Calculated properties

- CsLiCdP2O7 (Pmc21): r2SCAN shear modulus G 22.9 GPa, modulus of elasticity in tension 59.6 GPa, Poisson's ratio 0.30, density 3.94 g/cc, hydrostatic bulk modulus 50.0 GPa, A_U 0.27
- LiCr5Te8 (F-43m): r2SCAN+rVV10 plasma frequency ω_p 1.28 eV, RMS Fermi velocity 3.07 ×10⁵ m/s, ρλ 111 ×10⁻¹⁶ Ω m², degree of spin polarization of the current 100 %
- cubic NiSe2: r2SCAN density of states effective mass for electrons 5.2 mₑ, effective density of states at the conduction band edge at room temperature 3e+20 per cm³, spacing of the two lowest conduction bands in the spin channel of the CBM 0.00 eV, hole eff. mass 1.4 mₑ, valence band DOS mass 2.1 mₑ, VB effective density of states at room temperature 7.9e+19 per cm³
- Rb4PdO4 (C2/m): HSE06 computed band-gap energy 1.27 eV
- Hf3Zr2Sn2 (C2/m): r2SCAN average volume of hafnium atoms by Bader partitioning 20.1 Å^3, average volume of zirconium atoms by Bader partitioning 18.9 Å^3, average volume of tin atoms by Bader partitioning 28.5 Å^3
- CaPd3B (Cmcm): r2SCAN resistivity–mean free path product along the worst axis 32.2 ×10⁻¹⁶ Ω m²
- CeAmZr2O7 (Imma): r2SCAN+U VB effective density of states at room temperature 7.9e+20 per cm³, energy separation to the next valence band of the same spin 0.01 eV, energy distance to the opposite-spin VBM 2.68 eV
- Hf2ZrRhAu2Al3 (Amm2): r2SCAN electronic density of states at the Fermi level N(E_F) 0.41 per eV per atom
- MnIrAsO6 (P-31c): r2SCAN+U shear modulus G 70.1 GPa, modulus of elasticity in tension 178 GPa, Poisson's ratio 0.27, density 7.19 g/cc, hydrostatic bulk modulus 114 GPa, A_U 0.84
- Sr2Pd3Al5 (Ibam): r2SCAN width of the photon-energy range with hyperbolic dispersion 0.00 eV, mean imaginary dielectric constant ε₂ due to interband transitions at wavelengths of 800 to 2500 nm 46
- CaPd2Al2 (I4/mmm): r2SCAN formation energy -0.79 eV/atom
- Gd2HfO5 (C2/c): r2SCAN 11 component of the elastic stiffness tensor in Voigt notation 256 GPa, 12 component of the elastic stiffness tensor in Voigt notation 116 GPa, 13 component of the elastic stiffness tensor in Voigt notation 106 GPa, 22 component of the elastic stiffness tensor in Voigt notation 235 GPa, 23 component of the elastic stiffness tensor in Voigt notation 68.4 GPa, 33 component of the elastic stiffness tensor in Voigt notation 197 GPa
- Ra2GdOsO6 (Fm-3m): HSE06 computed band-gap energy 1.91 eV
- LaNpF6 (Amm2): r2SCAN+U average La Bader charge 2.41 e, average Np Bader charge 2.41 e, average F Bader charge -0.80 e
- Rb2HgI2F2 (I4/mmm): r2SCAN+rVV10 conduction-band effective mass 0.47 mₑ
- SnVS2 (R-3m): r2SCAN Sn 5s PDOS per atom integrated over occupied states 1.7, centre of gravity of the occupied Sn 5s states with respect to the Fermi energy -6.52 eV, Sn 5p PDOS per atom integrated over occupied states 2.1, V 3d PDOS per atom integrated over occupied states 3.7, centre of gravity of the occupied V 3d states with respect to the Fermi energy -2.29 eV, S 3p PDOS per atom integrated over occupied states 4.6
- VFeCo2 (P4/mmm): r2SCAN bare Drude plasma energy 4.79 eV, lowest principal unscreened plasma frequency 4.22 eV, lowest plasmon excitation energy 11.97 eV, plasmonic figure of merit −ε′/ε″ at 633 nm 0.01, solar absorptance of an opaque sample 37 %, visible light transmittance of a 10 nm film 10 %
- MgRh3Al2 (P4/mmm): r2SCAN Im ε_inter at ħω = 3 eV 11, Im ε_inter at ħω = 5 eV 4.8
- RbTl2V3F12 (R-3m): HSE06 computed direct gap E_g^dir 3.16 eV, computed band gap including spin-orbit coupling 3.15 eV
- La3SiO2N3 (Fmm2): r2SCAN shifted to the HSE06 gap computed optical absorption onset relative to E_g 0.72 eV, direct-transition absorption onset at α = 10 × 10⁴ cm⁻¹ 3.81 eV, direct absorption coefficient at 589 nm 0.00 per μm, theoretical maximum power conversion efficiency of a 0.5 μm thick solar cell from direct absorption 3.6 %
- Ni3Sn-type LaAl3 (P63/mmc): r2SCAN principal component of the electric field gradient at the lanthanum site -0.49 ×10²¹ V/m², asymmetry parameter of the electric field gradient at La 0.00, La quadrupolar coupling constant C_Q (absolute value) 2.42 MHz, highest ν_NQR(La) 0.518 MHz, principal component of the electric field gradient at the aluminum site -0.22 ×10²¹ V/m², asymmetry parameter of the electric field gradient at Al 0.43
- ZnAlMoO4 (Cmcm): r2SCAN+U energy above hull (E_hull) 88 meV atom⁻¹, density 5.31 g/cc
- PdPtAu2 (R3m): r2SCAN resistivity–mean free path product along the worst axis 16.4 ×10⁻¹⁶ Ω m²
- CsRbRhF6 (P3m1): r2SCAN largest local spin moment inside an integration sphere 0.59 Bohr magnetons
- Zn2(TeO3)F2 (Pnma): r2SCAN computed band-gap energy 4.35 eV
- SrRhF6 (R-3): r2SCAN depth of the other spin channel's band edge below the valence band maximum 0.34 eV, width of the fully spin-polarized energy window above the CBM 2.35 eV
- Ca3Sn (P63/mmc): r2SCAN volume-normalised absorption cross-section of a small spherical particle in water over 400–700 nm 19 μm²/μm³, volume-normalised absorption cross-section of a small spherical particle in water over 700–1350 nm 4.3 μm²/μm³
- La7PCl12 (R-3): r2SCAN with spin–orbit coupling spin-orbit-induced spin splitting in the valence band 0.00 meV, valence-band spin-splitting constant 0.00 eV Å, magnitude of the conduction-band spin splitting 0.00 meV, conduction-band spin-splitting constant α 0.00 eV Å
- Nb3Mo3B4 (Amm2): r2SCAN perceptual lightness L* 79, a* value -1, yellowness (b*) 1, CIE 1976 a,b chroma 1
- langbeinite-type Tl2Mg2Mo3O12: r2SCAN shifted to the HSE06 gap direct-transition absorption onset at α = 10 × 10⁴ cm⁻¹ 5.40 eV, direct absorption coefficient at 589 nm 0.00 per μm, theoretical maximum power conversion efficiency of a 0.5 μm thick solar cell from direct absorption 0.0 %
- WPdPt2 (P4/mmm): r2SCAN volume 15.2 Å³/atom
- NiZnSi (Pnma): r2SCAN real part of the dielectric function at 633 nm -1.8, ε_2 at 633 nm 23